Simulation summary

- InGaZnO<sub>4</sub> quenched into the amorphous state at 3 K ps⁻¹, O atom (bonded to 2 In and 2 Ga; 3.59 Å from the defect) at interstitial H (charge -1; as H on metal; nearest metals Ga at 1.7 Å, Zn at 1.9 Å, Ga at 2.4 Å, Ga at 2.6 Å and Ga at 3.2 Å): HSE06 on r2SCAN geometries (remark: such values missed their lab check; a learned potential made the glass; usually not the lowest form at this charge) quadrupole coupling C_Q of ¹⁷O -3.75 MHz